First-principles data

At the r²SCAN+rVV10 level, cubic Cs3Sb shows a net magnetization of 0.00 μB per atom.
According to PBE0, trigonal HfMo2O8 [#164] has a net magnetization of 0.00 μB per atom.
According to r²SCAN+rVV10, Ge1 P2 S1 [#31] has a net magnetization of 0.00 μB per atom.
At the r²SCAN+rVV10 level, I1 Na6 Se1 [#38] shows a net magnetization of 0.00 μB per atom.
At the PBEsol level, KPd3In2 [P6/mmm] shows a net magnetization of 0.00 μB per atom.
At the r²SCAN+rVV10 level, Al1 As2 Rb1 [#69] shows a net magnetization of 0.00 μB per atom.
At the r2SCAN level, Ba3SeS2 [P-3m1] shows a net magnetization of 0.00 μB per atom.
According to r2SCAN, CsN3 [C2/m] has a net magnetization of 0.00 μB per atom.
According to r2SCAN, Cu1 Sn1 Y1 [#186] has a net magnetization of 0.00 μB per atom.
According to r2SCAN, NaCu4Sb2 [R-3m] has a net magnetization of 0.00 μB per atom.
According to r2SCAN, As1 K1 O4 Zn1 [#9] has a net magnetization of 0.00 μB per atom.
At the r2SCAN level, Cd2 La1 Mg1 [#225] shows a net magnetization of 0.00 μB per atom.
According to r2SCAN, In1 Ni2 Sb1 Ti2 [#115] has a net magnetization of 0.00 μB per atom.
At the r²SCAN+rVV10 level, zinc-blende LiI shows a net magnetization of 0.00 μB per atom.
According to r²SCANh, O6 Re1 V1 [#1] has a net magnetization of 0.00 μB per atom.
At the r2SCAN level, TaReSi [P-62m] shows a net magnetization of 0.00 μB per atom.